When Sn<sub>3</sub>Si<sub>2</sub>Ge (space group Imm2) (-1.5% biaxial strain in the (001) plane, other dimensions held) is calculated with HSE06, the calculated lowest direct band-gap energy E<sub>dir</sub> is 1.147 eV, the strain energy per atom is 6.014 meV/atom and the average in-plane stress (tensile positive) is -2.375 GPa.
We ran PBEsol on Rb2AgInI4 (space group P2/m) and found that its θ<sub>D</sub> from the mean sound velocity is 106.8 K.
When PtAl<sub>3</sub> (space group P-3m1) (on the lattice of CuAl3) is calculated with SG4, the calculated bandgap energy is 0.0 eV.
We ran HSE06+D3(BJ) on La<sub>2</sub>PBr<sub>2</sub> (space group C2/m) and found that its calculated bandgap energy is 0.0 eV.